fluorite-type cobalt disilicide (space group Fm-3m, cubic), (111) slab, 9.2 Å slab
functional: PBEsol
mean NN distance: 2.288 Å
height difference between the highest and lowest nuclei in the film: 7.598 Å
minimum distance between any two atoms: 2.273 Å